1. hydroxyl-covered monoclinic ZrO2(-111) with a bridging OH density of 4.5 × 10¹⁴ cm⁻², C atom (bonded to H and 2 C; one of 4 alike) of intact adsorbed benzotriazole, 0.75 nm⁻² coverage: HSE06 ΔSCF on r2SCAN+rVV10 geometries (remark: its lab check passed, but had no case like this; at best metastable, as a reacted form is lower; a bond of the surface opens) core-level C 1s binding energy (from the vacuum level of the adsorbate-free surface, calibrated to one measured line) 290.09 eV